Computed values

According to LAK on r2SCAN geometries, a Zn atom (bonded to 5 O at 2.01 to 2.13 Å) in amorphous InGaZnO4 of low density (5.24 g/cm³) (defect-free, quenched sample 4) (remark: such values missed their lab check; a learned potential made the glass) has a ⁶⁷Zn quadrupolar coupling constant C_Q of 22.9 MHz.